First-principles data

| Formula | System | Functional | Remark | E_surf (mean of both faces) [J/m²] | Excess energy over the monoclinic bulk crystal (space group P21/c) [meV per cation] | Absolute vacuum-level difference between the two surfaces [eV] |
|---|---|---|---|---|---|---|
| a free-standing (011) film of 7 cation layers cut from monoclinic (P21/c) HfO2 | bare | r²SCAN+rVV10 | not checked against measurements | 2.2 | 715.3 | 0.49 |